Simulation summary

At the r²SCAN level, Co2Al4O9 (space group C2/m, No. 12) shows a ΔHf of -2.6 eV atom⁻¹.

At the r²SCAN level, chalcopyrite ZnSiSb2 shows a ΔHf of 0.0 eV atom⁻¹.

According to PBEsol, K2LiVO4 (space group P212121) has a ΔHf of -2.3 eV atom⁻¹.

At the r²SCAN level, MgRhGe (space group P4/nmm, No. 129) shows a ΔHf of -0.6 eV atom⁻¹.

According to r²SCAN, Ba7PbBe4Ti7O26 (space group Cm, No. 8) has a ΔHf of -3.2 eV atom⁻¹.

According to r²SCAN, Fe2CrWN4 (space group Cmcm, No. 63) has a ΔHf of -0.4 eV atom⁻¹.

At the r²SCAN level, Ba4Ca2NdAgHf8O24 (space group Pm, No. 6) shows a ΔHf of -3.5 eV atom⁻¹.

At the r²SCAN level, CaGa2Si2As2 (space group R-3m, No. 166) shows a ΔHf of -0.5 eV atom⁻¹.

At the r²SCAN level, Gd2CF2 (space group P-3m1, No. 164) shows a ΔHf of -2.6 eV atom⁻¹.

According to LAK, K4BeP14 (space group P1, No. 1) has a ΔHf of -0.4 eV atom⁻¹.

According to r²SCAN, MnCd2In4Pb2 (space group Immm, No. 71) has a ΔHf of 0.1 eV atom⁻¹.

At the r²SCAN level, ScVIr2Sb2 (space group I-42d, No. 122) shows a ΔHf of -0.8 eV atom⁻¹.